We ran DFT-HSE06 on BaMnSn2Br8 (P-1) and found that its computed bandgap energy is 3.7 eV.

We ran r²SCAN+rVV10 on Na3PaPu3Te8 (R-3m) and found that its mean net atomic charge of Na from Bader analysis is 0.85 e, its mean net atomic charge of Pa from Bader analysis is 1.92 e, its mean net atomic charge of Pu from Bader analysis is 1.61 e and its mean net atomic charge of Te from Bader analysis is -1.16 e.

When ScTi3N4 (Cmmm) is calculated with DFT-r2SCAN, the elastic constant C44 is 180 GPa, the elastic constant C55 is 216 GPa and the elastic constant C66 is 181 GPa.

We ran DFT-r2SCAN on Sr2BiGaO6 (P21/c) and found that its ratio of bulk to shear moduli (K/G) is 2.08, its vl is 5.83 km/s, its transverse speed of sound is 3.16 km/s, its vm is 3.52 km/s, its characteristic Debye temperature Θ is 446 K and its κL,min is 1.2 W m⁻¹ K⁻¹.

When La6YGa2 (C2/m) is calculated with DFT-r2SCAN, the plasma frequency is 2.03 eV, the rms band velocity at the Fermi level is 2.34 ×10⁵ m/s, the resistivity–mean free path product (ρλ) is 30.6 ×10⁻¹⁶ Ω m², the min. plasma freq. is 1.48 eV, the Drude plasma energy (maximum over directions) is 2.78 eV and the resistivity scaling figure of merit ρλ for the best axis is 17.6 ×10⁻¹⁶ Ω m².

We ran DFT-r2SCAN on Fe7InN2 (Fm-3m) and found that its bulk modulus B is 189 GPa.

We ran r²SCAN+rVV10 on CaLa2InO (P4/mmm) and found that its Vzz(Ca) is -2.08 ×10²¹ V/m², its η of the EFG at Ca is 0.00, its Ca NQCC (absolute value) is 2.05 MHz, its Ca NQR frequency ν_NQR (highest line) is 0.439 MHz, its Vzz(La) is -8.25 ×10²¹ V/m² and its η of the EFG at La is 0.20.

When BaMg2Hf2O7 (I4/mmm) is calculated with DFT-r2SCAN, the hole effective mass mh* in the (001) plane is 1.2 m_0.